{"compound": "HgAt2O6", "space_group": "#4", "method": "r²SCAN", "field gradient Vzz (Hg) [×10²¹ V/m²]": -26.0, "field gradient's asymmetry (Hg)": 0.10, "quadrupole coupling size (Hg) [MHz]": 244, "highest NQR line (Hg) [MHz]": 122}
{"compound": "RuIrGaAl", "space_group": "#47", "method": "r²SCAN", "field gradient Vzz (Ir) [×10²¹ V/m²]": 11.8, "field gradient's asymmetry (Ir)": 0.30}
{"compound": "NaTlHgF6", "space_group": "#102", "method": "r²SCAN", "field gradient Vzz (Hg) [×10²¹ V/m²]": 11.7, "field gradient's asymmetry (Hg)": 0.04, "quadrupole coupling size (Hg) [MHz]": 110, "highest NQR line (Hg) [MHz]": 54.8}
{"compound": "SrAu2In6", "space_group": "P4/mmm", "method": "r²SCAN", "field gradient Vzz (Au) [×10²¹ V/m²]": -20.3, "field gradient's asymmetry (Au)": 0.00}
{"compound": "AuRhF6", "space_group": "C2/m", "method": "r2SCAN+rVV10", "field gradient Vzz (Au) [×10²¹ V/m²]": 37.1, "field gradient's asymmetry (Au)": 0.87, "quadrupole coupling size (Au) [MHz]": 490, "highest NQR line (Au) [MHz]": 274}
{"compound": "BaSr2Ga", "space_group": "#123", "method": "r²SCAN", "field gradient Vzz (Sr) [×10²¹ V/m²]": 0.53, "field gradient's asymmetry (Sr)": 0.00}
{"compound": "HfZrMo", "space_group": "#107", "method": "r²SCAN", "field gradient Vzz (Hf) [×10²¹ V/m²]": 6.36, "quadrupole coupling size (Hf) [MHz]": 518, "highest NQR line (Hf) [MHz]": 111, "field gradient Vzz (Zr) [×10²¹ V/m²]": -1.30, "quadrupole coupling size (Zr) [MHz]": 5.54, "highest NQR line (Zr) [MHz]": 1.66}
{"compound": "AgAuZn3", "space_group": "#62", "method": "r²SCAN", "field gradient Vzz (Au) [×10²¹ V/m²]": 5.53, "field gradient's asymmetry (Au)": 0.72, "quadrupole coupling size (Au) [MHz]": 73.1, "highest NQR line (Au) [MHz]": 39.6}
{"compound": "SrPtAu11", "space_group": "#12", "method": "r²SCAN", "field gradient Vzz (Pt) [×10²¹ V/m²]": 12.3, "field gradient's asymmetry (Pt)": 0.96}
{"compound": "Y3NiPt2In3", "space_group": "#189", "method": "r²SCAN", "field gradient Vzz (Pt) [×10²¹ V/m²]": 36.8, "field gradient's asymmetry (Pt)": 0.00}
{"compound": "CaScIrO6", "space_group": "#163", "method": "r²SCAN", "field gradient Vzz (Ir) [×10²¹ V/m²]": 8.83, "field gradient's asymmetry (Ir)": 0.00, "quadrupole coupling size (Ir) [MHz]": 174, "highest NQR line (Ir) [MHz]": 87.1}
{"compound": "Sc4CoNi2Pt", "space_group": "#166", "method": "r²SCAN", "field gradient Vzz (Pt) [×10²¹ V/m²]": -3.16}